{"compound": "caesium manganese bromide", "space_group": "P63/mmc", "method": "DD-r²SCANH", "remark": "not the ground state", "computed band gap [eV]": 5.78}
{"compound": "ordered ZnSn0.5Ge0.5As2", "space_group": "I-4", "system": "m/n superlattice, m = 1, n = 1", "method": "HSE12", "remark": "doubtful: a label or description may not fit the structure that was computed", "computed band gap [eV]": 1.14}
{"compound": "Ta2Nb2FePt", "space_group": "Cmme", "system": "m/n superlattice, m = 1, n = 1", "method": "HSE", "computed band gap [eV]": 0.00}
{"compound": "ZnIn2GeAs4", "space_group": "I-42m", "method": "HSE", "computed band gap [eV]": 0.62}
{"compound": "Cu3AsSe2S2", "space_group": "P-42m", "system": "m/n superlattice, m = 2, n = 2", "method": "r²SCAN", "computed band gap [eV]": 0.00}
{"compound": "ordered RbAl0.5Ga0.5S2", "space_group": "Pm", "system": "m/n superlattice, m = 2, n = 2", "method": "SCAN", "computed band gap [eV]": 3.45}
{"compound": "AgIn3Sb2Se2", "space_group": "P-4m2", "method": "M06-SX", "computed band gap [eV]": 0.30}
{"compound": "ordered CaCoSn0.5Si0.5", "space_group": "P21/m", "system": "m/n superlattice, m = 2, n = 2", "method": "PBEsol+SOC", "computed band gap [eV]": 0.00}
{"compound": "Sc3Pt2", "space_group": "P-3m1", "method": "HSE", "computed band gap [eV]": 0.00}
{"compound": "silicon(IV) sulfide", "system": "isolated sheet", "method": "MS1", "computed band gap [eV]": 2.05}
{"compound": "NbTaCo3Ir", "space_group": "R3m", "method": "HSE", "computed band gap [eV]": 0.00}
{"compound": "zirconium(IV) selenide", "space_group": "R3m", "method": "HSE", "computed band gap [eV]": 0.58, "lab value": "ZrSe2 (P-3m1): band gap 1.2 eV"}
{"compound": "Fe4PtNi", "space_group": "P6/mmm", "method": "PBEsol+DMFT", "computed band gap [eV]": 0.00}
{"compound": "ScInTeSe", "space_group": "Pm", "system": "m/n superlattice, m = 1, n = 1", "method": "HSE12s", "computed band gap [eV]": 0.63}
{"compound": "YbPtPb2", "space_group": "P4/mmm", "method": "HSE", "computed band gap [eV]": 0.00}
{"compound": "ZnSiPSb", "space_group": "Cc", "method": "DD-RSH-CAM", "computed band gap [eV]": 1.35}
{"compound": "RhSnS", "space_group": "P21/c", "method": "HSE", "computed band gap [eV]": 0.57}
{"compound": "Ta2AsP", "space_group": "Pmm2", "system": "4 + 4 superlattice", "method": "TASK", "computed band gap [eV]": 0.00}
{"compound": "ZrSn", "space_group": "Cmcm", "method": "HSE", "computed band gap [eV]": 0.00}
{"compound": "VZnAl2", "space_group": "I-4m2", "method": "r²SCAN", "computed band gap [eV]": 0.00}
{"compound": "Pt2Ag5Au5", "space_group": "Pmmm", "system": "1 + 1 superlattice", "method": "rSCAN", "computed band gap [eV]": 0.00}
{"compound": "Sr4BiSbBr2", "space_group": "P2/m", "system": "m/n superlattice, m = 1, n = 1", "method": "WC", "computed band gap [eV]": 0.72}
{"compound": "MoWIr2Co4", "space_group": "Amm2", "system": "1 + 1 superlattice", "method": "GGA-PBEsol", "computed band gap [eV]": 0.00}
{"compound": "YBiO4", "space_group": "C2/c", "method": "HSE", "computed band gap [eV]": 2.50}